InGaZnO4 (P2/m), Sn on Ga's site next to interstitial F, Ga and Zn ordered in rows, charge +1, spin 1/2, about Cs symmetry, nucleus: Ga with 5 O at 1.90 to 2.01 Å, 2.01 Å from the atom with the most spin; r2SCAN on HSE06 geometries (remark: the sign means little, as η is near 1); ⁶⁹Ga nuclear quadrupole coupling eQV_zz/h 9.33 MHz
Ru substituting for Co at the coincidence interface of Si-terminated CoSi2(111) with β-Si3N4(0001), one solute atom per 0.49 nm², matched at 4:1 surface cells, rotated by 0°, Si3N4 strained by -1.2% and -1.2%; GGA-PBEsol (remark: the same calculation in r2SCAN missed its lab check; an idealized interface, with no sites tried inside the Si3N4; the fracture surfaces are metastable); ΔW$_{sep}$ per solute atom (Rice-Wang), solute on the CoSi$_2$ fracture surface, negative for embrittlement 0.47 eV
adsorbed SiH on the (0001) surface of ruthenium, 1.02 nm² cell; RPBE//rev-vdW-DF2; integral formation energy per adsorbate at 1.0 nm⁻², SiH$_4$(g)/H$_2$(g) references -1.22 eV; integral formation energy per adsorbate at 5.9 nm⁻², SiH$_4$(g)/H$_2$(g) references -1.37 eV; integral formation energy per adsorbate at 7.9 nm⁻², SiH$_4$(g)/H$_2$(g) references -1.33 eV; integral formation energy per adsorbate at 9.8 nm⁻², SiH$_4$(g)/H$_2$(g) references -1.28 eV; integral formation energy per adsorbate at 11.8 nm⁻², SiH$_4$(g)/H$_2$(g) references -1.16 eV; integral formation energy per adsorbate at 13.8 nm⁻², SiH$_4$(g)/H$_2$(g) references -0.89 eV
two-atom system of uncharged Ni and Ge in free space, lowest electronic state found, positive if the Ge end is positive; scalar-relativistic r2SCAN; dipole at 0.6 Å internuclear separation 1.41 D; dipole at 0.7 Å internuclear separation 0.35 D; dipole at 0.8 Å internuclear separation 0.17 D; dipole at 0.9 Å internuclear separation 0.19 D; dipole at 1 Å internuclear separation -0.75 D; dipole at 1.1 Å internuclear separation 1.05 D
amorphous-phase TiO$_2$, reaction Ti-O + H2 → Ti-H + H-O of one molecule with one Ti-O bond, at one 1.92 Å bond picked as typical, with the attacked Ti bonded to 6 O, and the leaving O to 3 Ti at angles of 102° and 160° to the bond; r2SCAN+rVV10 (remark: this method missed its lab check on reaction energies; a learned potential made the glass; other bonds change too; the search is unsure in glasses with a metal; reducing the cations instead may be far more favourable; the attacked bond doesn't fully break); reaction energy relative to the gas-phase molecule and the pristine glass (negative = exothermic) 1.63 eV
rhombohedral LaAlO$_3$, Ge-on-Al substitution, charge +1, atom: O with 1 Ge at 1.89 Å, 1 Al at 1.94 Å and 4 La at 2.55 to 2.90 Å, 1.9 Å from the defect; HSE06 ΔSCF on r2SCAN geometries (remark: such values missed their lab check); O 1s core-level shift relative to the perfect crystal 0.53 eV
cubic In$_2$O$_3$, N-on-O substitution, charge +3, 2 unpaired electrons, N relaxed off the site, no free-carrier scattering; HSE06 (partly with r2SCAN force constants) + T-matrix and Boltzmann transport (remark: the same calculation in r2SCAN missed its lab check on dopants that give free carriers; the defect's scattering is probably a little low; leaves out scattering by the defect's spin or reorientation; rough, as an atom is too loosely held to be harmonic); concentration of defects at which the phonon thermal conductivity at room temperature falls by 10% 1.4e+19 cm^-3; concentration of defects at which the phonon thermal conductivity at room temperature falls by 50% 2.5e+20 cm^-3
a-InGaZnO (In:Ga:Zn = 1:1:4), O vacancy holding one H (charge 0; as H on metal; the missing O was bonded to 4 Zn; nearest metals Zn at 1.5 Å, Zn at 2.3 Å, Zn at 2.9 Å, Zn at 3.1 Å and Zn at 3.2 Å); LAK on r2SCAN geometries (remark: not checked against measurements; a learned potential made the glass; it may ionize in a larger cell; this form is never the stable one in HSE06); standard deviation σ of the entire In, Ga and H hyperfine pattern in ESR 5.4 mT; standard deviation of the full EPR spectrum due to In, Ga and H hyperfine splittings excluding the largest-contributing nucleus 4.6 mT; spin PR (fraction of the ~160-atom supercell) 0.048
zinc oxide (ZnO), In-vacancy pair (In$_{Zn}$–V$_{O}$), charge +1, atom: In with 3 O at 2.13 to 2.15 Å, part of the defect; PBEsol ΔSCF on r2SCAN geometries (remark: such values missed their lab check, which had only other elements); ΔE$_B$(In 3d) relative to In_Zn (q = +1) -0.29 eV
adlayer of atomic Si on Si-terminated MnP-type RhSi(011) (axes b < a < c), 1.58 nm² cell; optB88-vdW//rev-vdW-DF2 (remark: not checked against measurements); integral formation energy per adsorbate at 0.6 nm⁻², SiH$_4$(g)/H$_2$(g) references -0.47 eV; integral formation energy per adsorbate at 2.5 nm⁻², SiH$_4$(g)/H$_2$(g) references -0.41 eV; integral formation energy per adsorbate at 7.6 nm⁻², SiH$_4$(g)/H$_2$(g) references -0.25 eV; integral formation energy per adsorbate at 10.1 nm⁻², SiH$_4$(g)/H$_2$(g) references -0.25 eV; integral formation energy per adsorbate at 12.6 nm⁻², SiH$_4$(g)/H$_2$(g) references -0.24 eV; integral formation energy per adsorbate at 15.2 nm⁻², SiH$_4$(g)/H$_2$(g) references -0.19 eV
OH-terminated amorphous SiO$_2$ (4.1 OH nm⁻²), reaction O-H* + MoCl5 → O-MoCl4* + HCl at a full inhibitor layer of ethanol (bound by EtOH + OH* → C2H5O* + H2O; 3.4 per nm²), 1.45 nm² cell, gas at 10 Pa; transition-state theory on HSE06-D3(BJ)//r2SCAN+rVV10 (remark: not checked against measurements; one patch of a glass that a learned potential made; the slab has a lower form; with estimated vibrations); log k (base 10, k in s⁻¹) for the surface reaction from the adsorbed state at 400 °C -2.4
amorphous In-Zn oxide (In:Zn = 1:3), H atom (neighbours Zn at 1.65 Å (which has 3 O); nearest O at 2.73 and 2.78 Å) at an O vacancy holding one H (charge 0; as H on metal; the missing O was bonded to 2 In and 2 Zn; nearest metals Zn at 2.0 Å, In at 2.1 Å, In at 2.4 Å, Zn at 3.0 Å and Zn at 3.1 Å); LAK on r2SCAN geometries (remark: not checked against measurements; a learned potential made the glass; this form is never the stable one in HSE06); ¹H isotropic hyperfine parameter a 100 MHz; smallest-magnitude principal value of the ¹H hyperfine tensor 97.0 MHz; ¹H hyperfine coupling tensor principal component (intermediate in magnitude) 97.0 MHz; A$_{max}$(¹H) (hyperfine principal value of largest magnitude) 106 MHz
an extra Ga atom in organosilicate glass (SiCOH) with one methyl group to three Si, charge +1, mean over cells; r²SCAN (remark: the glass is a bond-switching model); atoms-in-molecules charge of Ga in the pre-migration state 0.85 e; total magnetic moment in the initial state of migration 0 μ_B; nearest-neighbour distance of Ga in the initial state of migration 2.28 angstrom; host strain energy at the start of the migration path 0.45 eV
orthorhombic Hf$_{0.5}$Zr$_{0.5}$O$_2$ capacitor with TiN(111) electrodes and an excess of 5.6 oxygen atoms per nm², Hf atom (bonded to 6 O at 2.07 to 2.45 Å and 1 C at 2.12 Å; bonded to the added C; 2.8 Å into the orthorhombic Hf0.5Zr0.5O2 from the electrode's outer plane that the polarization points towards) at interstitial C (1.4 Å outside the electrode's outer plane that the polarization points towards) in a stack; r2SCAN ΔSCF (remark: atoms' shifts narrowly missed their lab check; one small model of the interface; the oxide has a head-to-head domain wall; includes a wider rearrangement of the stack; without the defect, a final state screened by an electron from the metal, up to 1 eV under the poorly screened one; a final state screened by an electron from the metal, up to 1 eV under the poorly screened one; the frozen core made Hf's shifts 21% too large in test molecules); Hf 4f binding energy shift with respect to the same atom without the defect -0.82 eV
gas-phase reaction between BBr$_3$ and SiCl$_2$ yielding the insertion product BBr$_2$SiBrCl$_2$; PW6B95-D3(BJ)//ωB97X-D3(BJ); reaction enthalpy ΔH$_r$ (298 K) -152.5 kJ mol⁻¹
aluminum nitride (AlN), Ca-on-Al substitution, net spin 2 μB at charge +1 and 1 μB at charge 0; HSE; ε(+/0) − E$_v$ 0.46 eV; E$_c$ − ε(+/0) 5.13 eV